| Compound | Case | Method | Remark | Isotropic ⁶⁹Ga hyperfine coupling [MHz] | Principal ⁶⁹Ga hyperfine value (smallest in size) [MHz] | Principal ⁶⁹Ga hyperfine value (middle in size) [MHz] | Principal ⁶⁹Ga hyperfine value (largest in size) [MHz] |
|---|---|---|---|---|---|---|---|
| amorphous Ga2O3 (a-Ga2O3) | Ga atom (neighbours O at 1.79, 1.81, 1.81 and 1.97 Å; nearest metal Ga at 2.84 Å; 2.7 Å from the defect) at interstitial H (charge 0; as unbonded H; nearest metals Ga at 2.4 Å, Ga at 2.7 Å, Ga at 2.8 Å, Ga at 2.9 Å and Ga at 3.0 Å) | LAK on r²SCAN geometries | a learned potential made the glass; the isotropic part lacks core polarization; this form is never the stable one in HSE06 | -22.9 | -22.4 | -22.7 | -23.7 |
| amorphous Ga-Zn oxide (Ga:Zn = 1:1) | Ga atom (neighbours O at 1.84, 1.84, 1.85 and 1.87 Å; nearest metal Ga at 3.18 Å; 3.1 Å from the defect) at interstitial H (charge 0; as H on metal; nearest metals Zn at 1.7 Å, Zn at 2.0 Å, Ga at 3.0 Å, Ga at 3.1 Å and Ga at 3.1 Å) | r²SCAN | a learned potential made the glass; this method's Ga and In couplings were 30 to 70% too small in two measured radicals; the isotropic part lacks core polarization; this form is never the stable one in HSE06 | -13.1 | -11.6 | -13.3 | -14.3 |
| low-density amorphous structure of InGaZnO4 at 5.53 grams per cubic centimetre | Ga atom (neighbours O at 1.81, 1.84, 1.89 and 1.91 Å; nearest metal Ga at 3.01 Å; 6.8 Å from the defect) at an O vacancy holding one H (charge 0; as H on metal; the missing O was bonded to 1 In and 2 Ga; nearest metals Ga at 1.6 Å, In at 2.1 Å, Ga at 2.4 Å, In at 3.5 Å and Zn at 3.5 Å) | r²SCAN | not checked against measurements; a learned potential made the glass; this method's Ga and In couplings were 30 to 70% too small in two measured radicals; the isotropic part lacks core polarization; this form is never the stable one in HSE06 | 37.5 | 34.2 | 35.0 | 43.1 |
| a-InGaO (In:Ga = 1:5) | Ga atom (neighbours O at 1.81, 1.86, 1.87 and 1.89 Å; nearest metal In at 2.92 Å; 3.98 Å from the defect) at an O vacancy (charge +1; the missing O was bonded to 1 In and 2 Ga; nearest metals Ga at 1.9 Å, In at 2.2 Å, Ga at 2.4 Å, Ga at 3.4 Å and Ga at 3.7 Å) | LAK on r²SCAN geometries | not checked against measurements; a learned potential made the glass; the isotropic part lacks core polarization; this form is never the stable one in HSE06 | 63.2 | 60.3 | 61.1 | 68.1 |
| amorphous Ga-Zn oxide (Ga:Zn = 5:1) | Ga atom (neighbours O at 1.80, 1.83, 1.88 and 1.89 Å; nearest metal Ga at 3.07 Å; 4.41 Å from the defect) at an O vacancy holding one H (charge 0; as H on metal; the missing O was bonded to 3 Ga; nearest metals Ga at 1.6 Å, Ga at 1.7 Å, Ga at 1.9 Å, Zn at 3.2 Å and Ga at 3.3 Å) | LAK on r²SCAN geometries | not checked against measurements; a learned potential made the glass; the isotropic part lacks core polarization; this form is never the stable one in HSE06 | 194 | 186 | 187 | 211 |
| amorphous In-Ga-Zn-O (In:Ga:Zn = 1:4:1) | Ga atom (neighbours O at 1.81, 1.86 and 1.87 Å; H at 1.62 Å; nearest metal Ga at 2.95 Å; 1.62 Å from the defect) at an O vacancy holding two H (charge +1; as two H on metals; the missing O was bonded to 3 Ga and 1 Zn; nearest metals Ga at 1.8 Å, Ga at 2.0 Å, Ga at 2.4 Å, Zn at 2.5 Å and Ga at 3.5 Å) | r²SCAN | a learned potential made the glass; the structure isn't a minimum in HSE06; this method's Ga and In couplings were 30 to 70% too small in two measured radicals; the isotropic part lacks core polarization; this form is never the stable one in HSE06 | 24.1 | 21.7 | 22.4 | 28.2 |